Computed values

Crystal, Symmetry, System, Theory, Calculated bandgap [eV]
CInZr3, "C2/m, no. 12", "(110) surface, 8.4-Å-thick slab", hybrid DFT (HSE06), 0.00
C3Ti2Zr, "I4/mmm, no. 139", "(110) surface, 8.9-Å-thick slab", HSEsol, 0.00
InMg2Rh3, "P4/mmm, no. 123", "(110) surface, 6.6-Å-thick slab", rev-vdW-DF2, 0.00
NiPd2Sb6, "P-31m, no. 162", "(10-10) surface, 5.7-Å-thick slab", hybrid DFT (HSE06), 0.00
iridium(III) fluoride, "R-3c, no. 167", "(11-20) surface, 7.4-Å-thick slab", hybrid DFT (HSE06), 2.00
AgAuSc, "P4/mmm, no. 123", -, DFT-PBEsol, 0.00
O6PbRaTe, "P312, no. 149", "(11-20) surface, 11.0-Å-thick slab", hybrid DFT (HSE06), 3.19
AlPtZr, "P-62m, no. 189", -, HISS+SOC, 0.00
MgLa3Al, Cmcm, "(001) surface, 10.9 Å film", hybrid DFT (HSE06), 0.00
Al3Au4, "I4/mmm, no. 139", -, hybrid DFT (HSE06), 0.00
ordered Cd0.75Zn0.25S, "R3m, no. 160", "(11-20) surface, 6.0-Å-thick slab", BEEF-vdW, 1.89
Bi3GaS3Se3, Pm, -, rev-vdW-DF2, 0.66
CrW8, "I4/mmm, no. 139", "(100) surface, 9.4-Å-thick slab", r2SCAN+rVV10, 0.00
FeCoPt, I4mm, -, DFT-PBEsol, 0.00
F6NaRb2Rh, "Fm-3m, no. 225", "(110) surface, 9.0-Å-thick slab", hybrid DFT (HSE06), 3.95
NaAlSe2, I4/mcm, -, optB86b-vdW, 2.25